DFT results

Within DFT-PBE, a neutral Co-on-Si antisite (next to 4 Co) in Co2NiSi6 (P-3m1) (36-atom cell) is found to have an average outward movement of the atoms coordinating the defect site of -0.003 Å and a max. displacement of host atoms of 0.027 Å. The (100) surface of GeSiO4 (P21) (8.8 Å film) was studied in DFT-PBE, where its surface energy per unit area equals 0.9 J m-2. The (100) surface of AlGa$_{2}$P$_{3}$ (I$\bar{4}$m2, no. 119) (7.7 Å film) was studied in PET-MAD-S 1.6+D3(BJ) (machine-learned potential), where its surface energy per unit area equals 1.1 J m-2. The neutral Si vacancy in O$_{4}$SiZr (Imm2, no. 44) (36-atom cell, from the pure elements) was studied in DFT-PBEsol, where its formation energy E$_{f}$ equals 13.5 eV. Within GLLB-SC, B8 MgTe is found to have a theoretical VBM–CBM gap of 2.4 eV. Measurements on MgTe (phase not stated) find a band gap of 3.49 eV. The (100) surface of FeSi$_{2}$V (P2$_{1}$, no. 4) (13.7 Å film) was studied in DFT-PBEsol (remark: doubtful), where its DOS within ~0.2 eV of E$_{F}$ equals 0.982 states/eV per atom. BeCdSSe (R3m, no. 160) was studied in PET-OMat-S+D3(BJ) (machine-learned potential), where its volume per atom equals 21 A^3/atom. The (001) surface of C49-Si$_{2}$Ti (7.1 Å film) was studied in DFT-PBEsol, where its DOS within ~0.2 eV of E$_{F}$ equals 0.456 states/eV per atom. Within DFT (LDA), Al$_{3}$CoCu (P3m1, no. 156) is found to have a bulk modulus B of 140 GPa. The (0001) surface of quartz (O$_{2}$Si) (P3$_{2}$21, no. 154) (5.5 Å film) was studied in DFT-r2SCAN (remark: doubtful: it includes the strain energy of another functional's geometry), where its surface energy per unit area equals 2.6 J m-2. As measured, O2Si (quartz, P3121) has a mean surface energy of 0.78 J/m² (powder). A (10$\bar{1}$0)-oriented film of AsIn (about 8 Å thick) was studied in HSE06@PBE, where its theoretical minimum direct energy gap equals 1.278 eV. Within DFT (LDA), the (001) surface of Ba$_{2}$IrO$_{4}$ (I4/mmm, no. 139) (19.6 Å film) is found to have a DOS within ~0.2 eV of E$_{F}$ of 0.492 states/eV per atom.